Compound, Symmetry, Case, Functional, Remark, Result
clean Mo(110) single-crystal surface, -, "ordered monolayer of the thiol C18H38S (R-SH → RS* + ½ H2, R = octadecyl)", r2SCAN+rVV10 on rev-vdW-DF2 geometries, "not checked against measurements; a small difference, which magnifies errors", reaction energy per additional molecule as coverage goes from 3.58 to 4.09 nm⁻² (negative if favourable) -3.9 eV; reaction energy per additional molecule as coverage goes from 4.09 to 4.77 nm⁻² (negative if favourable) -3.9 eV
cubic AlP, -, point defect Sn_P, HSE, not checked against measurements, minimum stable charge state -1 e
monoclinic HfO2, -, "point defect Ni_Hf, charge -2, spin 1, about C1 symmetry, nucleus: O with 2 Hf at 2.00 to 2.06 Å and 1 Ni at 2.09 Å, 2.09 Å from the atom with the most spin", HSE, -, p contribution to the site's PAW-sphere spin magnetisation 0.028 electrons
clean (0001) face of Al2O3 in the alpha phase, -, "Si atom (bonded to N and 3 C; one of 2 alike) of intact adsorbed SiMe3(NHSiMe3), 0.73 nm⁻² coverage", PBEsol ΔSCF on r2SCAN+rVV10 geometries, "its lab check passed, but had no case like this", Si 2p3/2 XPS peak position on a binding-energy scale zeroed at the adsorbate-free surface's vacuum level and calibrated with one measured line 106.24 eV
BaTiO3, P4mm, "tetragonal perovskite structure, in tension along [100], other stresses relaxed", RPBE, "in r2SCAN the structure is unstable, or nearly so, even before it's strained", true tensile stress at 15% strain 14.0 GPa; true tensile stress at 17.5% strain 14.8 GPa; true tensile stress at 20% strain 15.4 GPa; true tensile stress at 22.5% strain 15.7 GPa; true tensile stress at 25% strain 15.8 GPa; true tensile stress at 27.5% strain 15.7 GPa
a bilayer of α-In2Se3-type In2S3 (fourfold side up) on α-In2Se3-type In2S3 (fourfold side down) in AbBcA BaCcB stacking, -, "sites lettered from the bottom, anions in capitals, in an applied vertical field D/ε0, positive upward, atoms held fixed, steps are vacuum above minus below, without the applied field's own drop", r2SCAN+rVV10, not checked against measurements, electrostatic potential step at D/ε_0 = 2 V/nm 3088.1 mV
intact Al–O bond near the amorphous HfO2/amorphous Al2O3 interface, -, "0.3 Å into the amorphous Al2O3 from interface 2, total charge 0, reaction: among the atoms of Al-O + H2, a step that breaks H-H and forms Hf-H, Hf-H and O-H", r2SCAN + transition-state theory with a kT/h prefactor, one path at one site in one model; a more direct path may be much lower; not checked against measurements, "log10(k_forward [s⁻¹]), ZPE included, at 125 °C -4.8; log10(k_forward [s⁻¹]), ZPE included, at 400 °C 2.7; log10 of the ZPE-corrected reverse rate constant in s⁻¹ at 125 °C 8.5; log10 of the ZPE-corrected reverse rate constant in s⁻¹ at 400 °C 10.5"
clean (10-10)-oriented AlN surface, -, "surface Al atom (bonded to 3 N, and to N of the adsorbate; 0.1 Å below the adsorbate-free surface's top heavy atom) beside intact adsorbed N2, 1.08 nm⁻² coverage", HSE06 ΔSCF on r2SCAN+rVV10 geometries, "its lab check passed, but had no case like this", binding energy offset of the aluminum 2p3/2 photoemission peak from the substrate's own peak 0.91 eV
bare TiN(100), -, "O atom (bonded to C, and to Ti of the surface; accepting an H bond from O) of intact adsorbed hexafluoroacetylacetone (enol), coverage 0.86 per nm²", r2SCAN on r2SCAN+rVV10 geometries, "at best metastable, as a reacted form is lower", Q_Bader of O (ground state) -1.22 e; q_Bader(O) with the core hole (hole charge included) -0.74 e; Bader electrons gained by the adsorbate upon core-hole creation (overestimates the charge transfer) 0.49
elementary step RhCl(PF3)2* → Rh(PF3)2* + Cl* on NH-covered Rh(111) with 3.8 preadsorbed NH per nm², -, A = 1.57 nm², RPBE//rev-vdW-DF2, it may split as it lands, activation energy from the adsorbed reactant 0.34 eV
a-InZnO (In:Zn = 1:2), -, "Zn atom (with a share of the trapped electrons; neighbours O at 1.86, 1.87 and 1.95 Å; nearest metal Zn at 3.09 Å; 2.55 Å from the defect) at an O vacancy (charge 0; the missing O was bonded to 1 In and 3 Zn; nearest metals In at 1.3 Å, Zn at 1.7 Å, Zn at 2.4 Å, Zn at 2.6 Å and Zn at 3.5 Å)", LAK ΔSCF on r2SCAN geometries, not checked against measurements; a learned potential made the glass, Zn 2p core-level binding energy shift relative to the Zn average in the defect-free film 0.18 eV
bare TiSi2 (001) substrate (C54 phase), -, "surface Ti atom (bonded to 8 Si, and to F of the adsorbate; 0.1 Å above the adsorbate-free surface's top heavy atom; one of 2 alike) beside reacted hexafluorobutadiene (split into C4F3 (on Si and Ti) and 3 × F (on Ti)), 0.64 nm⁻² coverage", RPBE ΔSCF on r2SCAN+rVV10 geometries, "its lab check passed, but had no case like this; the thin slab distorts; the surface is metastable, as it has a lower form; its calibration, in a metal, may not carry over; other products may be lower", Ti 2p3/2 XPS peak position on a Fermi-referenced binding-energy scale calibrated with one measured line 454.44 eV
4H-SiC, P63mc, "Sr on C's site, on the 2a site with 4 Si neighbours at a mean 1.89 Å", G0W0 from r2SCAN + r2SCAN relaxation energies, a charge may not be stable; an unsure finite-size correction; the host's gap may be too narrow; not converged with the cell's size; not checked against measurements, (4+/5+) transition level above the valence band 0.05 eV
gas-phase dissociation TiF4(NHMe2) → TiF3(NHMe2) + F, -, -, r2SCAN-D4//ωB97X-D3(BJ), not checked against measurements, bond dissociation energy at 0 K 5.90 eV
Si3Ge (P-4m2) with B on 3.12% of the Ge sites (3.8×10²⁰ cm⁻³), -, "ordered alloy, periodic array of neutral dopants, at the undoped r2SCAN lattice, no spin-orbit coupling", TASK on r2SCAN geometries, not checked against measurements, E_V(doped) − E_V(undoped) with the host cores aligned 0.039 eV; unfolded weight at the valence band edge E_v 99 %; B character at the top of the valence band 1.0 %; ΔE_C on doping (host-core aligned) 0.042 eV; remaining spectral weight at the bottom of the conduction band 99 %; B character of the CBM 0.3 %
orthorhombic Ru2Si, No. 62, "suspended (001)-oriented film, 0.62 nm in thickness,, 10 atomic planes, Si termination top and bottom, bulk-truncated d_12(Si–Ru) = 0.24 Å, 300 K, I ∥ [010]", PBEsol + non-self-consistent spin-orbit coupling on rescaled r2SCAN geometries, not checked against measurements, ballistic conductance divided by width (G_b/W) 4.99 G₀/nm; area-normalized ballistic conductance 0.630 ×10¹⁵ S/m²; ballistic conductance per unit area relative to bulk 0.865; σ/σ_bulk in the constant relaxation time approximation with τ = τ_bulk 0.692
amorphous indium gallium zinc oxide with an atomic ratio of In:Ga:Zn = 4:2:3, -, "O atom (of a hydroxyl; neighbours In at 2.26 Å (which has 5 O), In at 2.27 Å (6 O), In at 2.31 Å (4 O); H at 0.997 Å; 1.0 Å from the defect) at an O vacancy holding two H (charge +2; as one H on metal and a hydroxyl; the missing O was bonded to 3 In; nearest metals In at 2.0 Å, In at 2.2 Å, In at 2.2 Å, Ga at 3.0 Å and Zn at 3.1 Å)", r²SCAN, "not checked against measurements; a learned potential made the glass; without the cell's charged background, about 0.2 eV higher per unit of positive charge; with the core hole its sign may differ", "initial-state chemical shift of the O 1s binding energy from its mean in the defect-free film 0.98 eV; O 1s binding energy shift in the initial-state approximation, relative to the same atom without the defect 1.57 eV"
gas-phase reaction [LuMe3]2 → 2 LuMe3, -, -, ωB97M(2)//PBE0-D3(BJ), not checked against measurements, ΔH_298K of dissociation 231.1 kJ/mol
the gas-phase dissociative ionization e⁻ + Mn(OH) → Mn⁺ + OH + 2 e⁻, -, -, B2GP-PLYP-D3(BJ)//ωB97X-D3(BJ), not checked against measurements, thermochemical threshold E_th(0 K) 10.57 eV
(OH + H)/Ge(100)-(2×1) with one pair on every dimer and all pairs oriented alike along the row, -, "band of the torsion of OH bonded to Ge (the lower in wavenumber of 2 such; one mode per cell) at the reacting site after the step O-H* + SiMe3(NMe2) → O-SiMe3* + HNMe2, simulation cell of 1.3 nm²", GGA-PBEsol, the product may have lower forms, harmonic frequency 488 1/cm
bare Cu(111), -, "Br atom (bonded to Hf, and to 2 Cu of the surface; one of 2 alike) of intact adsorbed HfBr4, coverage 1.14 per nm²", PBEsol ΔSCF on r2SCAN+rVV10 geometries, "its lab check passed, but had no case like this", Br 3d5/2 XPS peak position on a Fermi-referenced binding-energy scale calibrated with one measured line 69.05 eV
HCHO/CoSi2(110) with mixed Co/Si termination, -, -, r2SCAN+rVV10//rev-vdW-DF2, the same calculation in rev-vdW-DF2 missed its lab check on binding energies, "harmonic ΔG_ads at 200 °C, 10 Pa -0.87 eV; harmonic ΔG_ads at 300 °C, 10 Pa -0.61 eV; harmonic ΔG_ads at 400 °C, 10 Pa -0.35 eV"
"freestanding ZrO2 membrane with (110) faces and 8 cation layers, derived from the monoclinic P21/c polymorph", -, 3 NH3 adsorbed on each surface per 39 Å² cell, r2SCAN+rVV10, not checked against measurements, "surface energy γ (mean of both faces, relative to the crystal and free NH3 at 0 K) 0.34 J m⁻²; E_rel w.r.t. monoclinic P21/c bulk and NH3(g) at 0 K 101.5 meV per cation; E_ads per NH3 on the clean slab (negative if exothermic) -1.102 eV"
perovskite SrTiO3 with 1 Ga and 1 Nb both substituting for Ti per 4 formula units, -, "most favorable arrangement found, cell and ions relaxed, space group P4/m, referred to pseudo-cubic axes a ≤ b ≤ c", LDA, the same calculation in r2SCAN+rVV10 missed its lab check; functionals disagree on whether it's polar; omits the quantum motion that keeps real SrTiO3 non-polar, soft-mode frequency (E ∥ a) 95 1/cm; soft-mode frequency ω_s in the b direction 95 1/cm; frequency of the c-polarised soft phonon 59 1/cm; fraction of the a-axis ionic permittivity due to the soft mode 0.57; b-axis soft-mode contribution normalized to the b-axis ionic dielectric constant 0.57; proportion of the ionic dielectric response along c arising from the soft phonon 0.94
gas-phase dissociative electron attachment e⁻ + Ru(EtCp)2 → Ru(EtCp) + EtCp⁻, -, -, ωB97M-V//ωB97X-D3(BJ), not checked against measurements, thermochemical threshold E_th(0 K) 4.25 eV
"SiMe4 adsorbed on Si(100)-(2×1), with one Cl on each dimer atom", -, "coverage 0.85 × 10¹⁴ cm⁻², molecular state", HSE06-D3//r2SCAN+rVV10, not checked against measurements, "E_slab+ads − E_slab − E_ads,free -0.33 eV"
a shorted capacitor of polar (Pca21) Hf0.5Zr0.5O2 (001) between Mo(110) electrodes, -, "8 cation planes thick, ordered alloy, bcc Mo strained to fit the film, abrupt single-domain model, polarization counted from cubic fluorite, polarized from bottom to top, with one O vacancy between cation planes 5 and 6 from the bottom, on a site that is threefold in the bulk, one per 79 Å², neutral cell", PBEsol on r2SCAN+rVV10 geometries, not checked against measurements; the defect is spread over several sites, "defect formation energy of the vacancy (chemical potential from O2 at 0 K, no correction applied) 6.13 eV"
gaseous SnF4(C2H4), -, name: (ethylene)tetrafluorotin, PBE0-D3(BJ)//ωB97X-D3(BJ), not checked against measurements, "ionisation energy (vertical) 11.73 eV; ionization energy (adiabatic, cation in loosely held pieces) 10.16 eV; vertical electron affinity (VEA) 0.97 eV; adiabatic electron affinity (EA_a) 2.28 eV; vertical detachment energy of the anion 3.79 eV"
the aqueous cleavage of the Si-H bond of SiH(SiH3)2-H (a cluster model of silicon) by HF with acetic acid, -, "3 further explicit waters, etchant at 1 mol/L, its parts already together, associative path", LC-ωPBE-D3(BJ)/SMD//B3LYP-D4, this method missed its lab check, Gibbs free energy barrier at 25 °C (largest rise from the reactants or any preceding minimum) 84.9 kJ/mol; log10 of the reaction rate per bond in 1/s from the Eyring equation at 25 °C with the preassociated etchant complex at 1 M -2.1
cubic Al, No. 225, "suspended (100)-oriented film, 1.2 nm in thickness,, 6-atomic-layer film with current flowing along [011] at 300 K", r²SCAN, not checked against measurements, conductance per unit width in the ballistic limit (Fermi energy shifted by -0.2 eV) 19.7 G₀/nm; conductance per unit width in the ballistic limit (Fermi energy shifted by -0.1 eV) 20.4 G₀/nm; conductance per unit width in the ballistic limit (Fermi energy shifted by +0.1 eV) 20.9 G₀/nm; conductance per unit width in the ballistic limit (Fermi energy shifted by +0.2 eV) 21.5 G₀/nm
amorphous indium gallium zinc oxide with an atomic ratio of In:Ga:Zn = 2:1:1, -, "O atom (bonded to 2 In, 1 Ga and 1 Zn at 1.86 to 2.53 Å), melt-quench model no. 6, without defects", HSE06 on r2SCAN geometries, such values missed their lab check; a learned potential made the glass, electric quadrupole coupling constant C_Q of the O-17 nucleus -2.45 MHz
dissociation of adsorbed Al(C2H5)2(acac) into adsorbed Al(C2H5)2 and adsorbed acac on Al/Ir-terminated IrAl(110), -, acac: acetylacetonate, harmonic transition-state theory on optB88-vdW//rev-vdW-DF2, "the same calculation in rev-vdW-DF2 missed its lab check on barriers; the barrier may be far too high, as the path may not begin at the reactant's lowest pose", "log10(k_rev/s⁻¹) at 300 °C, per site at unit coverages 10.8; common logarithm of the reaction probability per molecule striking the surface from the gas at 300 °C 0.0"